r2SCAN meta-GGA predicts that ZrS (space group I41md) has a G-modulus of 97.9 GPa, a Young's modulus E of 241 GPa, a Poisson's ratio of 0.23, a theoretical density of 5.72 g cm⁻³, a bulk modulus of 147 GPa and an A^U of 0.15. r2SCAN meta-GGA gives Co1 Cr1 Ir2 (space group Cmcm) a G-modulus of 126 GPa, a Young's modulus E of 321 GPa, a Poisson's ratio of 0.27, a theoretical density of 15.7 g cm⁻³, a bulk modulus of 233 GPa and an A^U of 0.33. r²SCAN+rVV10 gives Ca1 Mg1 Sb1 (space group I4/mmm) a G-modulus of 33.5 GPa, a Young's modulus E of 81.5 GPa, a Poisson's ratio of 0.22, a theoretical density of 3.90 g cm⁻³, a bulk modulus of 47.7 GPa and an A^U of 0.36. r²SCAN+rVV10 gives C24H22Br6N4O2Pt (space group P-1) a G-modulus of 5.9 GPa, a Young's modulus E of 15.7 GPa, a Poisson's ratio of 0.33, a theoretical density of 2.64 g cm⁻³, a bulk modulus of 14.5 GPa and an A^U of 4.9.